DFT results

GaO [Immm, #71], at 2 GPa by evGW0@r²SCAN → calculated smallest direct gap 3.936 eV
WNbC [P-3m1] by PBEsol → density of states within about 0.2 eV of the Fermi level 0.383 states/eV per atom, shear modulus (Hill average) 153.9 GPa, Young's modulus (Hill average) 389.7 GPa, elastic constant C11 511.8 GPa, elastic constant C12 137.1 GPa, elastic constant C13 174.9 GPa
ZnAu2SiTe4 [I-42m, #121] by r2SCAN → formation energy -0.13 eV/atom
W6Ta [R-3m, #166] by EAM (force field) → volume 16.1 Å³/atom
AlCuBaSi2 [I-4m2, #119], -0.8% uniaxial strain along [001] by r2SCAN → lattice constant a 4.402 Å, lattice constant c 10.21 Å, density 4.770 g/cm³, mean distance to the nearest neighbour 2.691 Å, shortest distance from Si to its first shell of neighbours 2.491 Å, longest distance from Si to its first shell of neighbours 2.559 Å
SnAu4 [I4/m, #87] by MACE-MPA-0 (machine-learned potential) → volume 19.3 Å³/atom
Ge9Sn5 [R3m, #160] by PBEsol (remark: doubtful; metallic, and in good metals electrons carry most of the heat; the lattice part leaves out scattering by electrons, so may be too high) → lattice thermal conductivity along the c axis at 300 K 12.68 W/(m K)
SnCd3Se4 [I-42m, #121], +1% uniaxial strain along [100] by mBEEF → volume 31.5 Å³/atom
BaAu2SiTe3Se [P1], +1.6% uniaxial strain along [100] by r²SCAN+SOC → calculated smallest direct gap 1.091 eV
NaKSbH [P3m1, #156] by HISS → volume 29.4 Å³/atom
RbPN2 [I4/mcm, #140] by PBEsol → elastic constant C44 11.23 GPa, highest zone-centre vibration of the computed cell 1384 cm⁻¹, energy of mixing from RbN3 and RbP3 in the I4/mcm structure 205.3 meV/atom, Poisson's ratio (Hill average) 0.262, longitudinal speed of sound in a polycrystal 3.410 km/s, transverse speed of sound in a polycrystal 1.937 km/s
B6P2AsSb3 [P3m1, #156] by PBEsol → volume 15.0 Å³/atom